{"compound": "a shorted capacitor of polar (Pca21) ZrO2 (111) between Ru(0001) electrodes", "system": "6 cation planes thick, hcp Ru strained to fit the film, abrupt single-domain model, polarization counted from cubic fluorite, polarized from bottom to top, with one O vacancy just above cation plane 1 from the bottom (by its place in the cubic fluorite), on a site that is fourfold in the bulk, one per 46 Å², neutral cell", "method": "r2SCAN+rVV10", "remark": "not checked against measurements; includes a local reversal of the film's polarization", "uncorrected vacancy formation energy referenced to O2 at 0 K [eV]": 4.98}